Computed values

HSE06 predicts that trigonal MgZn5S3Se3 in P3m1 has a cell volume per atom of 22 Å^3/atom.

PET-OMAD-S (machine-learned potential) predicts that Sr2AsI in R-3m has a cell volume per atom of 35 Å^3/atom.

PBEsol gives rhombohedral Sr2AgSb in R-3m a cell volume per atom of 30 Å^3/atom.

rev-vdW-DF2 gives orthorhombic Li3Cl2At in Imm2 ((001) biaxial strain, ε = +2.4%) a cell volume per atom of 25 Å^3/atom.